Within HSE06+D3(BJ), a freestanding sheet of Ni$_2$TaTe$_3$ (space group P2$_1$/m, #11) (2 layers) is found to have an electron work function of 4.8 eV.

Within TM, a (110)-oriented L10 NiCo surface (space group P4/mmm, #123) (8.6 Å film) is found to have an electron work function of 4.8 eV.

Within r2SCAN+D3(BJ), a sheet of TaSeTe (space group P3m1) (4 layers) (remark: doubtful) is found to have an electron work function of 4.8 eV.

Within DFT-PBEsol, a (100)-oriented Y$_3$AsS$_2$ surface (space group Immm, #71) (5.9 Å film) is found to have an electron work function of 3.0 eV.

The (10-10) surface of Mn2ZnC (space group P63/mmc) (12.2 Å film) was studied in DFT-HSE06, where its electron work function equals 3.5 eV.

a (010)-oriented Mo$_3$Nb$_2$Ta surface (space group Amm2, #38) (9.6 Å film) was studied in DFT-HSE06, where its electron work function equals 3.7 eV.

Within DFT-PBEsol, the (110) surface of TiNiAg (space group I4mm) (6.7 Å film) is found to have an electron work function of 4.5 eV.

a (101)-oriented Al$_3$Rh$_2$Mn surface (space group P4/mmm, #123) (11.2 Å film) was studied in BLYP, where its electron work function equals 3.5 eV.

a (110)-oriented CuRu$_4$Zr$_5$ surface (space group P4/mmm, #123) (4.6 Å film) was studied in DFT-PBEsol, where its electron work function equals 3.9 eV.

a (110)-oriented Zn$_4$AgSr$_5$ surface (space group P4/mmm, #123) (8.1 Å film) was studied in DFT-HSE06, where its electron work function equals 2.7 eV.

Within DFT-PBEsol, the (100) surface of MnFe2Ni (space group I4/mmm) (6.9 Å film) (remark: doubtful) is found to have an electron work function of 4.5 eV.

Within r2SCAN+D3(BJ)-ATM, a (100)-oriented PdLa$_3$Ge$_3$ surface (space group Imm2, #44) (10.6 Å film) is found to have an electron work function of 2.9 eV.